{"formula": "CaAl₂O₄-II", "case": "mobile electrons", "xc": "HSE06 + spin-orbit coupling", "Seebeck coefficient at 900 K (doping 1e+18 per cm³) [μV/K]": -528, "Seebeck coefficient at 900 K (doping 1e+19 per cm³) [μV/K]": -331, "Seebeck coefficient at 900 K (doping 1e+20 per cm³) [μV/K]": -152}
{"formula": "SrBiGaO₅", "sg": "C2/c", "case": "hole carriers", "xc": "HSE06 + spin-orbit coupling", "Seebeck coefficient at 900 K (doping 1e+18 per cm³) [μV/K]": 801, "Seebeck coefficient at 900 K (doping 1e+19 per cm³) [μV/K]": 603, "Seebeck coefficient at 900 K (doping 1e+20 per cm³) [μV/K]": 405, "Seebeck coefficient at 900 K (doping 1e+21 per cm³) [μV/K]": 211}
{"formula": "Zr₂Ru₃Sb₂", "sg": "R3m", "case": "mobile electrons", "xc": "r²SCAN + spin-orbit coupling", "remark": "The undoped crystal's own electrons and holes change the coefficient by 10 μV/K or more up to 10¹⁹ per cm³ at 600 K and up to 10²⁰ at 900 K, and the second set's often at heavier doping and lower temperature too. Those values, of which some even have their sign reversed, hang on the gap, and on giving electrons and holes the same relaxation time. HSE06 gives these bands a gap of 1.15 eV", "Seebeck coefficient at 900 K (doping 1e+18 per cm³) [μV/K]": 354, "Seebeck coefficient at 900 K (doping 1e+19 per cm³) [μV/K]": 168, "Seebeck coefficient at 900 K (doping 1e+20 per cm³) [μV/K]": -450, "Seebeck coefficient at 900 K (doping 1e+21 per cm³) [μV/K]": -295}
{"formula": "α-CdCrO₄", "case": "mobile electrons", "xc": "HSE06 + spin-orbit coupling", "Seebeck coefficient at 900 K (doping 1e+18 per cm³) [μV/K]": -811, "Seebeck coefficient at 900 K (doping 1e+19 per cm³) [μV/K]": -613, "Seebeck coefficient at 900 K (doping 1e+20 per cm³) [μV/K]": -415, "Seebeck coefficient at 900 K (doping 1e+21 per cm³) [μV/K]": -223}
{"formula": "fluorapatite (Ca₅(PO₄)₃F)", "case": "hole carriers", "xc": "HSE06 + spin-orbit coupling", "remark": "The holes are so heavy that they may hop rather than move in bands, which the calculation assumes", "Seebeck coefficient at 900 K (doping 1e+18 per cm³) [μV/K]": 848, "Seebeck coefficient at 900 K (doping 1e+19 per cm³) [μV/K]": 650, "Seebeck coefficient at 900 K (doping 1e+20 per cm³) [μV/K]": 452, "Seebeck coefficient at 900 K (doping 1e+21 per cm³) [μV/K]": 255}
{"formula": "AgTaO₃", "sg": "R3̄c", "case": "mobile electrons", "xc": "r²SCAN + spin-orbit coupling", "Seebeck coefficient at 900 K (doping 1e+18 per cm³) [μV/K]": -736, "Seebeck coefficient at 900 K (doping 1e+19 per cm³) [μV/K]": -538, "Seebeck coefficient at 900 K (doping 1e+20 per cm³) [μV/K]": -341, "Seebeck coefficient at 900 K (doping 1e+21 per cm³) [μV/K]": -152}
{"formula": "Zn₂BeO₃", "sg": "Imm2", "case": "hole carriers", "xc": "HSE06 + spin-orbit coupling", "Seebeck coefficient at 900 K (doping 1e+18 per cm³) [μV/K]": 755, "Seebeck coefficient at 900 K (doping 1e+19 per cm³) [μV/K]": 557, "Seebeck coefficient at 900 K (doping 1e+20 per cm³) [μV/K]": 361, "Seebeck coefficient at 900 K (doping 1e+21 per cm³) [μV/K]": 183}
{"formula": "Ir₄Si₅", "sg": "P2₁/m", "case": "hole carriers", "xc": "r²SCAN + spin-orbit coupling", "remark": "The undoped crystal's own electrons and holes change the coefficient by 10 μV/K or more up to 10²¹ per cm³ at 300 K, up to 10²¹ at 600 K and up to 10²¹ at 900 K, and the second set's often at heavier doping and lower temperature too. Those values, of which some even have their sign reversed, hang on the overlap, and on giving electrons and holes the same relaxation time. HSE06 gives these bands no gap", "Seebeck coefficient at 900 K (doping 1e+18 per cm³) [μV/K]": -4, "Seebeck coefficient at 900 K (doping 1e+19 per cm³) [μV/K]": -4, "Seebeck coefficient at 900 K (doping 1e+20 per cm³) [μV/K]": -4, "Seebeck coefficient at 900 K (doping 1e+21 per cm³) [μV/K]": -7}
{"formula": "H-type La2Si2O7", "sg": "P-1", "case": "holes", "xc": "r²SCAN + spin-orbit coupling", "remark": "The holes are so heavy that they may hop rather than move in bands, which the calculation assumes", "Seebeck coefficient at 900 K (doping 1e+18 per cm³) [μV/K]": 790, "Seebeck coefficient at 900 K (doping 1e+19 per cm³) [μV/K]": 591, "Seebeck coefficient at 900 K (doping 1e+20 per cm³) [μV/K]": 393, "Seebeck coefficient at 900 K (doping 1e+21 per cm³) [μV/K]": 195}
{"formula": "Cs₃SiF₇", "sg": "P4/mbm", "case": "hole carriers", "xc": "r²SCAN + spin-orbit coupling", "Seebeck coefficient at 900 K (doping 1e+18 per cm³) [μV/K]": 855, "Seebeck coefficient at 900 K (doping 1e+19 per cm³) [μV/K]": 657, "Seebeck coefficient at 900 K (doping 1e+20 per cm³) [μV/K]": 458, "Seebeck coefficient at 900 K (doping 1e+21 per cm³) [μV/K]": 258}
{"formula": "LaSiO₃F", "sg": "P6̄2c", "case": "hole carriers", "xc": "HSE06 + spin-orbit coupling", "Seebeck coefficient at 900 K (doping 1e+18 per cm³) [μV/K]": 793, "Seebeck coefficient at 900 K (doping 1e+19 per cm³) [μV/K]": 594, "Seebeck coefficient at 900 K (doping 1e+20 per cm³) [μV/K]": 396, "Seebeck coefficient at 900 K (doping 1e+21 per cm³) [μV/K]": 196}
{"formula": "Ba₃SeS₂", "sg": "P3̄m1", "case": "mobile electrons", "xc": "r²SCAN + spin-orbit coupling", "Seebeck coefficient at 900 K (doping 1e+18 per cm³) [μV/K]": -645, "Seebeck coefficient at 900 K (doping 1e+19 per cm³) [μV/K]": -447, "Seebeck coefficient at 900 K (doping 1e+20 per cm³) [μV/K]": -253, "Seebeck coefficient at 900 K (doping 1e+21 per cm³) [μV/K]": -91}